Formula & Case & Method & Remark & Shortest F–H distance between the molecule and the surface (F in the molecule, H in the surface) [Å] & Vertical position of the precursor's W atom relative to the topmost non-hydrogen atom of the unperturbed layer, positive above [Å] & net Bader charge of the adsorbed molecule [e] \\
\hline
a-Al₂O₃ with an OH site density of 7.2 sites/nm² & WF6 adsorbed on a full inhibitor layer of (dimethylamino)trimethylsilane (bound by SiMe3(NMe2) + H* → SiC3H9* + C2H7N; 2.7 per nm²), A = 1.11 nm² per cell & r2SCAN+rVV10 & one patch of a glass that a learned potential made; the slab has a lower form & 2.13 & -1.5 & -0.09 \\